Simulation summary

- bare C-type (bixbyite) Y$_2$O$_3$(111), etch step *YBr + HBr(g) → *YBr-Br + H (on 1 O) (HBr splitting its H-Br bond; once the site has reacted with 1 HBr), cell area 1.94 nm²: r2SCAN+rVV10 vibrational zero-point correction to the product energy with respect to the infinitely separated reactants 0.15 eV
- amorphous InGaZnO4 with 6.9 OH per nm², reaction OH* + H2S → SH* + H2O (surface group's replacement), 1.16 nm² cell: r2SCAN+rVV10 (remark: one patch of a glass that a learned potential made; other bonds change too) ZPE contribution to ΔE$_{rxn}$ (separated products relative to separated reactants) 0.05 eV
- a-La$_2$Si$_2$O$_7$, reaction Si-O + HBr → Si-Br + H-O of one molecule with one Si-O bond, for a representative 1.63 Å bond between the Si under attack (bound to 4 O) and the leaving-group O (bound to 1 Si and 2 La, at 103° and 134° to the bond): r2SCAN+rVV10 (remark: a learned potential made the glass; other bonds change too; the molecule splits at another bond first) ZPE correction to the reaction energy (from the gas-phase molecule and pristine glass) 0.13 eV
- hydroxylated α-Al$_2$O$_3$(0001) with 15.3 bridging OH/nm², reaction O-H* + Co(iPr-amd)2 → O-Co(iPr-amd)* + HiPr-amd (first ligand exchange; iPr-amd = N,N'-diisopropylacetamidinato), 1.37 nm² supercell: r2SCAN+rVV10 ZPE(separated products) − ZPE(separated reactants) 0.02 eV
- Ru(0001) with 1.0 I per nm² on its terrace, etch step *RuI + *I → RuI2(g) (the Ru is an adatom, and takes I from the terrace), 1.01 nm² cell: r2SCAN+rVV10 (remark: the initial surface has a lower form; the open-shell product is less sure) ΔZPE for the step to the separated products -0.04 eV
- a-HfSiO$_4$, reaction Si-O + CH3OH → Si-OCH3 + H-O of one molecule with one Si-O bond, single representative site, bond length 1.63 Å, bond angle 137° at the leaving O, nearest neighbors 4 O for the attacked Si and 1 Si and 1 Hf for the leaving O: r2SCAN+rVV10 (remark: a learned potential made the glass; other bonds change too; the attacked bond doesn't fully break) ZPE correction to the reaction energy (from the gas-phase molecule and pristine glass) 0.14 eV
- 5-fold site on the ScF$_3$(100) surface, ligand transfer F* + Si(CH3)3(NMe2) → NMe2* + SiF(CH3)3, which hands NMe2 to a top Sc atom (originally bonded to 5 F), 1.62 nm² supercell: r2SCAN+rVV10 (remark: the product has a lower form) ZPVE correction to ΔE$_{rxn}$ (separated products relative to separated reactants) 0.01 eV
- a-Nb$_2$O$_5$, reaction Nb-O + H2S → Nb-SH + H-O of one molecule with one Nb-O bond, for one 3.39 Å Nb–O bond chosen for its low-energy transition state, attacked Nb coordinated by 5 O, leaving O by 2 Nb, Nb–O–Nb angles 113° and 134° to that bond: r2SCAN+rVV10 (remark: a learned potential made the glass; other bonds change too; the attacked bond doesn't fully break; counted from a lower form of the glass) ZPE correction to the reaction energy (from the gas-phase molecule and pristine glass) 0.17 eV
- amorphous Si$_2$N$_2$O surface with 1.7 NH$_2$/nm², 3.4 OH/nm² and 3.4 NH/nm², etch step (*N)(*O)2SiF + HF(g) + H2O(g) → (*N)(*O)SiF2 + *OH + H2O(g) (HF breaking the Si-O back bond, with H2O as the proton's relay), Si site, starting neighbours F 1.59 Å, O 1.62 Å, O 1.62 Å, N 1.70 Å, the 1.62 Å bond breaks, 1.18 nm² surface cell: r2SCAN+rVV10 (remark: its edge-sharing tetrahedra may be unusually reactive; one patch of a glass that a learned potential made; one site of one small amorphous model; the surface is metastable, as it has a lower form) ΔE$_{ZPE}$ (separated reactants → separated products) 0.10 eV
- a-ZrO$_2$, reaction Zr-O + H2S → Zr-SH + H-O of one molecule with one Zr-O bond, one representative bond, d(Zr–O) = 2.18 Å, forming ∠Zr–O–Zr = 102° and 103°, attacked Zr bound to 7 O, leaving O to 3 Zr: r2SCAN+rVV10 (remark: a learned potential made the glass; other bonds change too; the attacked bond doesn't fully break) ZPE correction to the reaction energy (from the gas-phase molecule and pristine glass) 0.19 eV
- a-Ta$_2$O$_5$, reaction Ta-O + H2S → Ta-SH + H-O of one molecule with one Ta-O bond, for one 2.01 Å Ta–O bond chosen for its low-energy transition state, attacked Ta coordinated by 5 O, leaving O by 3 Ta, Ta–O–Ta angles 100° and 141° to that bond: r2SCAN+rVV10 (remark: a learned potential made the glass; the attacked bond doesn't fully break; the product is barely a minimum) ZPE correction to the reaction energy (from the gas-phase molecule and pristine glass) 0.12 eV
- Si(100)-(2×1), with one F on each dimer atom, etch step F(g) → F (on its neighbour Si), with none of the surface's bonds parted (the first reaction of F• near the C-Si back bond of (*Si)2(*SiF)CF; C in place of the reacting Si atom), 1.18 nm² cell: r2SCAN+rVV10 (remark: a structure isn't fully relaxed; its electronic state is in doubt) zero-point contribution to the reaction energy, referenced to the separated reactants and taken to the product 0.05 eV
- Si$_{0.5}$Ge$_{0.5}$(100) 2×1 with a single F bonded to each dimer atom, etch step (*Ge)GeF3 + F(g) → *Ge• + GeF4(g) (F• breaking the last Ge-Ge back bond; once the site has reacted with 2 F2), 1.22 nm² supercell: r2SCAN+rVV10 (remark: one random arrangement of the alloy; other bonds change too) ZPVE correction to ΔE$_{rxn}$ (separated products relative to separated reactants) 0.04 eV
- a-Hf$_2$Si$_2$O$_5$N$_2$, reaction Hf-N + HCl → Hf-Cl + H-N of one molecule with one Hf-N bond, at one bond of length 2.01 Å chosen for a low saddle-point energy, nearest neighbours 3 O and 2 N for the attacked Hf and 4 Hf for the leaving N (at 96°, 103° and 151° relative to the bond): r2SCAN+rVV10 (remark: a learned potential made the glass; other bonds change too; the molecule falls apart with no barrier; the attacked bond doesn't fully break) ZPE correction to the reaction energy (from the gas-phase molecule and pristine glass) 0.16 eV
- a-Zn$_2$SiO$_4$, reaction Si-O + H2 → Si-H + H-O of one molecule with one Si-O bond, for a representative 1.61 Å bond between the Si under attack (bound to 4 O) and the leaving-group O (bound to 1 Si and 2 Zn, at 118° and 148° to the bond): r2SCAN+rVV10 (remark: a learned potential made the glass; reducing the cations instead may be far more favourable; the attacked bond doesn't fully break) ZPE correction to the reaction energy (from the gas-phase molecule and pristine glass) 0.26 eV